| Compound | Symmetry | System | Method | Remark | Highest optical phonon frequency at Γ [cm-1] |
|---|---|---|---|---|---|
| CaBeNH | P3m1, #156 | - | SevenNet-0 (machine-learned potential) | without LO-TO splitting | 1334 |
| C16H4Br4N4 | P-1, #2 | - | PET-OMAD-S+D3(BJ) (machine-learned potential) | doubtful: it relaxed to a cell whose proportions differ from the given one's by over 8%; without LO-TO splitting | 3094 |
| Ta2PtSiGe | I4/m, #87 | - | PBEsol | without LO-TO splitting | 447 |
| SrB6 | Pm-3m, #221 | uniaxial strain ∥ [110]: -2.25%, transverse dimensions constant | PET-OMat-S (machine-learned potential) | without LO-TO splitting | 1229 |